Compound; Space group; Functional; DOS within ~0.4 eV of E_F [states/eV per atom]; Polycrystalline shear modulus in the Voigt-Reuss-Hill approximation [GPa]; Isotropic Young's modulus in the Voigt–Reuss–Hill (VRH) scheme [GPa]; Elastic stiffness coefficient c11 [GPa]; Elastic stiffness coefficient c12 [GPa]; Elastic stiffness coefficient c13 [GPa]
Sr2LaAl9; R-3m; DFT-PBEsol; 0.470; 39.50; 97.88; 115.1; 36.63; 34.04